First-principles data

[LDA] B3N2As [No. 155]: bulk modulus B = 56 GPa